DFT results

## Hf₂Ti₂CN₃ (P4/mmm), S_{C} center, substitution level 1/4
LDA results
remark: doubtful: it includes the strain energy of another functional's geometry
substitutional energy: 0.03 eV

## ScZr2Rh4Zn (R-3m), Hg substituting for Zn, 1 in 4
N12 results
remark: doubtful: it includes the strain energy of another functional's geometry
substitutional energy: 0.67 eV

## Ca₂AuZn₄Si₃ (P-4m2)
HSE06 results
electronic DOS in a window of about ±0.4 eV centered on the Fermi energy: 0.208 states/eV per atom

## Fe3CoNi6 (P21/m), (010) surface, 6.0 Å film
r2SCAN results
net magnetic moment μ: 1.54 μB per atom

## Rb3RhF6 (P-1), neutral Rb vacancy (6-fold site), 30-atom cell
PBEsol results
mean outward displacement of first-shell atoms from the defect site: 0.097 Å
maximum host-atom displacement: 0.433 Å

## Y₃Mn₂Ni₇ (C2/m), Re_{Mn} center, substitution level 1/6
SOGGA11 results
remark: doubtful: it includes the strain energy of another functional's geometry
substitutional energy: 0.44 eV

## Ca2Al3 (Fdd2), (100) surface, 12.7 Å film
r2SCAN results
E_vac − E_F: 3.09 eV

## GaAl₄AsSb₄ (R3m), (11-20) surface plane, film 6.4 angstroms in thickness
r2SCAN results
surface energy σ: 0.65 J/m²

## Pb2Sn2SeTe3 (C2/m)
PBEsol results
remark: doubtful: the gap is so narrow that the bands may be crossed or inverted
theoretical bandgap: 0.07 eV

## ScCo₂In (P4/mmm), V_{Sc}[0] center, supercell size: 32 atoms, reference: pure elements
BEEF-vdW results
remark: doubtful: it includes the strain energy of another functional's geometry
formation enthalpy: 3.58 eV

## ScInGa2N4 (C2/m)
r2SCAN results
minimum interatomic distance: 2.130 Å

## Ti₂Pt₃Zn₂ (R-3m), Ga_{Zn} center, substitution level 1/8
HSE06 results
electronic DOS in a window of about ±0.4 eV centered on the Fermi energy: 0.404 states/eV per atom